Ti2Se3 (P-31c); HSE06; calculated direct gap Eg^dir 0.93 eV